Computed values

MACE-MPA-0 (machine-learned potential) predicts that PtCoSi2 [P21, no. 4] has a Voigt–Reuss–Hill shear modulus of 43.84 GPa, a Young's modulus E in the Hill approximation of 122.8 GPa, a polycrystalline Poisson's ratio ν (Hill average) of 0.401, an aggregate compressional wave velocity VP of 5.108 km s⁻¹, a polycrystalline shear wave velocity of 2.075 km s⁻¹ and a Debye temperature from elastic constants of 300.2 K.
PET-OMAD-S (machine-learned potential) gives a neutral Ga-on-Sn antisite in SnGaCu2La [P4/nmm, no. 129] (30-atom cell, from the pure elements) an E_f of 0.1 eV.